Formula  Space group  Functional  Result
Sc4MgIn3  Pmma  r²SCAN  Sc 3d partial density of states at the Fermi level per eV per Sc atom 0.75; In 5s partial density of states at the Fermi level per eV per In atom 0.009; In 5p partial density of states at the Fermi level per eV per In atom 0.17
SrSnSe2F  P4/nmm  r²SCAN  Sr 4d partial density of states at the Fermi level per eV per Sr atom 0.011; Sn 5s partial density of states at the Fermi level per eV per Sn atom 0.17; Sn 5p partial density of states at the Fermi level per eV per Sn atom 0.13; Se 4p partial density of states at the Fermi level per eV per Se atom 0.18; F 2p partial density of states at the Fermi level per eV per F atom 0.002
Ti4Nb3Mo4  C2/m  r²SCAN  Ti 3d partial density of states at the Fermi level per eV per Ti atom 1.18; Nb 4d partial density of states at the Fermi level per eV per Nb atom 0.92; Mo 4d partial density of states at the Fermi level per eV per Mo atom 0.60
Tl3MnSb2Se6  C2/m  r²SCAN+rVV10  Tl 6s partial density of states at the Fermi level per eV per Tl atom 0.15; Tl 6p partial density of states at the Fermi level per eV per Tl atom 0.067; Mn 3d partial density of states at the Fermi level per eV per Mn atom 0.43; Sb 5s partial density of states at the Fermi level per eV per Sb atom 0.15; Sb 5p partial density of states at the Fermi level per eV per Sb atom 0.055; Se 4p partial density of states at the Fermi level per eV per Se atom 0.47
TiFeRuIr  F-43m  r²SCAN  Ti 3d partial density of states at the Fermi level per eV per Ti atom 0.24; Fe 3d partial density of states at the Fermi level per eV per Fe atom 0.19; Ru 4d partial density of states at the Fermi level per eV per Ru atom 0.16; Ir 5d partial density of states at the Fermi level per eV per Ir atom 0.12
V2Co2Pt  P4/mbm  r²SCAN  V 3d partial density of states at the Fermi level per eV per V atom 0.51; Co 3d partial density of states at the Fermi level per eV per Co atom 0.32; Pt 5d partial density of states at the Fermi level per eV per Pt atom 0.10
VMo2Mn5B2  P4/mbm  r²SCAN  V 3d partial density of states at the Fermi level per eV per V atom 0.53; Mo 4d partial density of states at the Fermi level per eV per Mo atom 0.91; Mn 3d partial density of states at the Fermi level per eV per Mn atom 0.77; B 2p partial density of states at the Fermi level per eV per B atom 0.14
CaMg5Ga2  Immm  r²SCAN  Ca 3d partial density of states at the Fermi level per eV per Ca atom 0.40; Ga 4s partial density of states at the Fermi level per eV per Ga atom 0.032; Ga 4p partial density of states at the Fermi level per eV per Ga atom 0.60
La4P2SeCl  P2/m  r²SCAN+rVV10  La 5d partial density of states at the Fermi level per eV per La atom 0.63; La 4f partial density of states at the Fermi level per eV per La atom 0.11; P 3p partial density of states at the Fermi level per eV per P atom 0.049; Se 4p partial density of states at the Fermi level per eV per Se atom 0.061; Cl 3p partial density of states at the Fermi level per eV per Cl atom 0.037
La4SiTeSe2  P2/m  r²SCAN+rVV10  La 5d partial density of states at the Fermi level per eV per La atom 0.59; La 4f partial density of states at the Fermi level per eV per La atom 0.098; Si 3p partial density of states at the Fermi level per eV per Si atom 0.13; Te 5s partial density of states at the Fermi level per eV per Te atom 0.001; Te 5p partial density of states at the Fermi level per eV per Te atom 0.059; Se 4p partial density of states at the Fermi level per eV per Se atom 0.056
Ta3AlC2  P63/mmc  r²SCAN  Ta 5d partial density of states at the Fermi level per eV per Ta atom 0.12; Al 3p partial density of states at the Fermi level per eV per Al atom 0.020; C 2p partial density of states at the Fermi level per eV per C atom 0.016
AgAl  R-3m  r²SCAN  Ag 4d partial density of states at the Fermi level per eV per Ag atom 0.037; Al 3p partial density of states at the Fermi level per eV per Al atom 0.26